Calculated properties

crystal & space group & system & functional & remark & M$_{tot}$ per cell [μB] & largest single-site spin moment (m$_{max}$) [μB] \\
\hline
cuprite (Cu$_{2}$O) & - & Mn$_\text{Cu}$, 1 in 16 & PBE+U & doubtful: the moment doesn't fit the electron count, so bands are partly filled on this k-mesh & 4.405 & 4.373 \\
rhombohedral Al$_{2}$NP & R3m & neutral P$_\text{Al}$ (3-fold site), 28-atom cell & LDA & doubtful & 0.173 & 0.035 \\
monoclinic HfO$_{2}$ & - & neutral v$_\text{Hf}$, 24-atom cell & r2SCAN+D3(BJ) & - & 4 & 0.753 \\
rhombohedral MgSnN$_{2}$ & R3m & C$_\text{N}$ (next to 3 Mg and 1 Sn), 1 in 14 & mBJ & - & 1.074 & 0.514 \\
tetragonal BeZnSe$_{2}$ & I$\bar{4}$2d & Al$_\text{Zn}$, 1 in 8 & r2SCAN+rVV10 & doubtful: the moment doesn't fit the electron count, so bands are partly filled on this k-mesh & 0.552 & 0.096 \\
Bi2TiMoO8 & C2 & neutral Ti-on-Bi antisite (site 2 of 2), 24-atom cell & PBE & - & 1.001 & 0.519 \\
WMoS$_{3}$Te & - & Ta$_\text{W}$ in a sheet, 25% Ta & TPSS & doubtful & 0.026 & 0.003 \\
orthorhombic ZnGaAlO$_{4}$ & Imma & Li$_\text{Zn}$, 1 in 4 & r²SCAN & - & 1 & 0.124 \\